DFT results

Compound & Symmetry & Case & Theory & Electronic DOS in a window of about ±0.4 eV centered on the Fermi energy [states/eV per atom] & Cell spin magnetic moment [μB] & Highest spin magnetic moment among all atomic sites [μB] \\
\hline
intermetallic CrPd$_{6}$In & Pmmm, No. 47 & gallium on the indium site, 1-in-4 replacement & DFT-HSE06 & 0.556 & 0.000 & 3.598 \\